At the r2SCAN level, TiZn in No. 123 shows a computed band gap of 0.00 eV.
According to r2SCAN+rVV10 with HSE06 band edges, R-3m PtCoO2(0001) deposited on P4/nmm PrSF(001) (remark: this method failed a lab check: a barrier's change between two metals on one substrate; 4f levels left out) has a Φ_Bn of 0.221 eV and a Φ_Bp of 1.86 eV.
At the r2SCAN+rVV10 level, I41/amd ScVO4(100) covered by R3m RbIO3(11-20) shows a work of separation (WoS) of 0.907 J m-2, a shortest nearest-neighbour distance across the interface of 2.18 Å and a dipole potential step across the interface of -1.43 eV.
According to r2SCAN+rVV10 with HSE06 band edges, Pnma YCuS2(100) on C2/c BiVO4(11-1) has a valence band lineup (film measured from the substrate) of 2.45 eV and a conduction band lineup (film measured from the substrate) of 1.97 eV.
According to r2SCAN+rVV10, Pnma LaScO3(001) covered by Immm Nb3B4(001) has a shortest nearest-neighbour distance across the interface of 2.01 Å and a dipole potential step across the interface of 1.67 eV.
According to r2SCAN+rVV10, Cmc21 SrBi2Ta2O9(100) covered by Cmc21 Rb2Se3(010) has a shortest nearest-neighbour distance across the interface of 2.70 Å and a dipole potential step across the interface of -3.46 eV.
According to HSE06 with spin–orbit coupling, the Ga0.875In0.125As/AlSb0.125As0.875 interface, (001) orientation, at the in-plane lattice constant of GaAs has a conduction band lineup (second layer measured from the first layer) of 0.197 eV, a valence band lineup (first layer measured from the second layer) of 0.337 eV, a computed band gap of the first layer of 1.09 eV and a computed band gap of the second layer of 1.62 eV.
At the r2SCAN+rVV10 level, P63/mmc Nb2GaC(0001) on Pnma NiSi(001) shows a work of separation (WoS) of 4.24 J m-2, a shortest nearest-neighbour distance across the interface of 2.48 Å and a V_CPD of 0.173 eV.
At the r2SCAN+rVV10 level, 2L-CaMgP2Se6 (remark: this method failed a lab check: work of separation) shows a reversible work of separation per unit interface area of 0.222 J m-2.
At the r2SCAN+rVV10 level, Fm-3m CaF2(111) covered by I4/mmm Sr3Ti2O7(001) shows a work of separation (WoS) of 0.484 J m-2, a shortest nearest-neighbour distance across the interface of 2.46 Å and a dipole potential step across the interface of -0.838 eV.
At the HSE06 with r2SCAN's spin-orbit shift level, 1L-MoSeS/1L-MoSe2 shows a computed band gap of the bottom layer of 1.79 eV and a computed band gap of the top layer of 1.94 eV.
According to r2SCAN with hybrid band edges, the amorphous Zr0.8La0.2O1.9–4H-SiC interface (remark: a learned potential made the glass) has a valence band offset (barrier for holes) of 2.17 eV.
According to r2SCAN, Ta6Co16Si7 G phase has a computed band gap of 0.00 eV.
At the r2SCAN+rVV10 level, P-6m2 WC(10-10) covered by I41/amd Zr9S2(110) shows a work of separation (WoS) of 4.56 J m-2, a shortest nearest-neighbour distance across the interface of 2.23 Å and a V_CPD of -1.95 eV.
At the r2SCAN+rVV10 level, the NiAl(110)–YF3(010) (β-YF3 type) interface (remark: this method failed a lab check: a work of adhesion's change between two substrates) shows an interfacial cleavage energy of 0.360 J m-2, a work of adhesion W_ad (at most 2γ_metal) of 0.356 J m-2 and a θ_c of 145 °.
According to r2SCAN+rVV10 with HSE06 band edges, a Fm-3m CaF2(111)/R-3m NaTmS2(0001) stack (remark: 4f levels left out) has a valence band lineup (film measured from the substrate) of -5.00 eV and a conduction band lineup (film measured from the substrate) of 1.33 eV.
According to HSE06 with spin–orbit coupling, the Ge/Ga0.125Al0.875As interface, (110) orientation, at the in-plane lattice constant of GaAs has a valence band lineup (first layer measured from the second layer) of 1.17 eV, a computed band gap of the first layer of 0.711 eV and a computed band gap of the second layer of 1.96 eV.
According to r2SCAN+rVV10 with HSE06 band edges, Pnma SrHfO3(001) on Fd-3m ZnAl2O4(110) has a valence band lineup (film measured from the substrate) of -0.147 eV and a conduction band lineup (film measured from the substrate) of -0.444 eV.
At the r2SCAN+rVV10 level, I4/mmm Pt2Si(112) covered by I4/mmm In(110), fit 2 shows a work of separation (WoS) of 2.30 J m-2, a shortest nearest-neighbour distance across the interface of 2.73 Å and a V_CPD of -1.21 eV.
According to r2SCAN+rVV10, Pm-3m ZrIr3(100) on Pnma Cs2S(001) (remark: this method failed a lab check: work of separation) has a work of separation (WoS) of 1.58 J m-2.
According to r2SCAN, La8GeP5 in No. 82 (remark: the crystal is unstable) has an exothermicity of the reaction with Mg(s) of 1.08 eV per Mg atom.
At the r2SCAN+rVV10 level, R-3m Ba3V2O8(0001) covered by P63/mmc Ho(0001) (remark: this method failed a lab check: work of separation) shows a work of separation (WoS) of 1.42 J m-2.
At the r2SCAN+rVV10 level, Fm-3m NaCl(100) covered by Fm-3m LiCl(100) shows a work of separation (WoS) of 0.199 J m-2, a shortest nearest-neighbour distance across the interface of 2.51 Å and a dipole potential step across the interface of 0.156 eV.
According to r2SCAN+rVV10 with HSE06 band edges, Fm-3m Au(111) deposited on P2/c ScNbO4(010) (remark: this method failed a lab check: a barrier's change between two metals on one substrate) has a Φ_Bn of 1.75 eV and a Φ_Bp of 3.38 eV.
At the r2SCAN level, Y2FeCo2 in No. 71 shows a density ρ of 6.46 g/cm^3, an E_hull (compound itself excluded from the hull) of 60 meV/atom, a cohesive energy per atom of 4.54 eV/atom and a N(E_F) of 0.66 per eV per atom.
According to r2SCAN+rVV10 with HSE06 band edges, Im-3m Ta(110) deposited on R-3m Sr3V2O8(0001) (remark: this method failed a lab check: a barrier's change between two metals on one substrate) has a Φ_Bn of 0.432 eV and a Φ_Bp of 4.80 eV.
According to r2SCAN+rVV10, P21/c CaTiSiO5(100) covered by P63/mmc Ti2AlN(10-10) (remark: this method failed a lab check: work of separation) has a work of separation (WoS) of 0.906 J m-2.
According to r2SCAN+rVV10 with HSE06 band edges, Cmcm SrSn(111) deposited on I-42m NiSi3P4(100), fit 2 (remark: this method failed a lab check: a barrier's change between two metals on one substrate) has a Φ_Bn of 0.581 eV and a Φ_Bp of 0.331 eV.
At the r2SCAN level, LaGa2Al2 in I4/mmm (species: Cu) shows a negative of the reaction energy with solid Cu of 0.66 eV per Cu atom and a relative mass increase Δm/m_0 for the first Cu uptake step of 6.4 %.
According to r2SCAN+rVV10 with HSE06 band edges, P-6m2 MoP(10-10) deposited on F-43m GaP(110) (remark: this method failed a lab check: a barrier's change between two metals on one substrate) has a Φ_Bn of 1.17 eV and a Φ_Bp of 1.05 eV.
At the r2SCAN+rVV10 level, P63mc BeO(11-20) covered by P-3m1 PtSe2(0001) (remark: this method failed a lab check: work of separation) shows a work of separation (WoS) of 0.348 J m-2.
According to r2SCAN+rVV10, I41/amd TiO2(112) covered by Cmcm ZrSi2(001) has a shortest nearest-neighbour distance across the interface of 1.69 Å and a dipole potential step across the interface of -0.856 eV.